Formula	Case	Theory	Remark	Isotropic ¹¹B hyperfine coupling a [MHz]	Axial ¹¹B hyperfine coupling b (A∥ = a + 2b) [MHz]
h-boron nitride	Mg–B defect pair (Mg_B–B_N), at the measured lattice, charge +2, spin 1/2, about Cs symmetry, nucleus: B with 2 N at 1.42 to 1.48 Å, 2.9 Å from the atom with the most spin, mean of 2 alike	r²SCAN on HSE06 geometries	in a test radical the isotropic part was over 25% off the all-electron value	2.66	5.74